atomic Ru incorporated interstitially in a-C:H ([H] = 36 at.%) (charge q = 0, average of all cells) was studied in PBEsol on r²SCAN geometries (remark: not checked against measurements; the glass is a bond-switching model; a saddle is unconfirmed), where its barrier to migrate 10 Å from its lowest site equals 3.62 eV. Within r2SCAN, an interstitial Li atom in Si-rich hydrogenated amorphous silicon nitride (a-SiN:H) containing 13 at.% H (charge q = +1, average of all cells) (remark: not checked against measurements; the glass is a bond-switching model) is found to have a barrier to migrate 10 Å from its lowest site of 1.51 eV.